Task: estimate the r2SCAN result for an O atom (bonded to 4 In; 2.27 Å from the defect) at interstitial H (charge -1; as a hydroxyl; nearest metals Zn at 2.2 Å, Zn at 2.4 Å, In at 2.6 Å, In at 2.6 Å and In at 2.7 Å) in amorphous In-Zn oxide (In:Zn = 1:1) (remark: not checked against measurements; a learned potential made the glass; metals trap two of the electrons, and in HSE06 such forms are almost never as stable as charge +1; includes a lasting rearrangement of the glass; without the cell's charged background, about 0.2 eV higher per unit of positive charge; with the core hole its sign may differ).
Answer: ΔEB(O 1s, initial state) with respect to the pristine-film O average -0.57 eV and ΔEB(O 1s, initial state) with respect to the same site in the defect-free cell -0.41 eV

Q: What does r2SCAN give for an O atom (bonded to 1 In, 1 Ga and 2 Zn; 3.68 Å from the defect) at interstitial H (charge +1; as a hydroxyl; nearest metals Zn at 2.2 Å, Zn at 2.4 Å, Zn at 2.7 Å, In at 2.7 Å and In at 2.9 Å) in amorphous InGaZnO4 (remark: not checked against measurements; a learned potential made the glass; without the cell's charged background, about 0.2 eV higher per unit of positive charge; with the core hole its sign may differ)?
A: The ΔEB(O 1s, initial state) with respect to the pristine-film O average is 0.12 eV and the ΔEB(O 1s, initial state) with respect to the same site in the defect-free cell is 0.37 eV.